We ran an optimally tuned hybrid (PBE-based) on orthorhombic LaGaO3 in Pnma and found that its tuned short-range Fock exchange fraction α is 24.5 % and its second central moment of the Wannier function used in the tuning procedure is 1.46 Å².

We ran an optimally tuned hybrid (PBE-based) on Bi7Ta3O18 in P1 and found that its tuned short-range Fock exchange fraction α is 17.2 % and its second central moment of the Wannier function used in the tuning procedure is 1.76 Å².

When cubic ruthenium tetroxide is calculated with an optimally tuned hybrid (PBE-based), the tuned short-range Fock exchange fraction α is 20.9 % and the second central moment of the Wannier function used in the tuning procedure is 2.59 Å².

We ran an optimally tuned hybrid (PBE-based) on orthorhombic Sb2Se3 in Pnma and found that its tuned short-range Fock exchange fraction α is 23.3 % and its second central moment of the Wannier function used in the tuning procedure is 3.34 Å².

When copper magnesium tin sulfide in I-42m is calculated with an optimally tuned hybrid (PBE-based), the tuned short-range Fock exchange fraction α is 24.4 % and the second central moment of the Wannier function used in the tuning procedure is 3.64 Å².

When Ag2CuAsS4 in I-4 is calculated with an optimally tuned hybrid (PBE-based), the tuned short-range Fock exchange fraction α is 24.3 % and the second central moment of the Wannier function used in the tuning procedure is 2.12 Å².

We ran an optimally tuned hybrid (PBE-based) on RbAlTe2 in I4/mcm and found that its tuned short-range Fock exchange fraction α is 39.1 % and its second central moment of the Wannier function used in the tuning procedure is 2.99 Å².

When 2H-CuScO2 in P63/mmc is calculated with an optimally tuned hybrid (PBE-based), the tuned short-range Fock exchange fraction α is 29.1 % and the second central moment of the Wannier function used in the tuning procedure is 0.76 Å².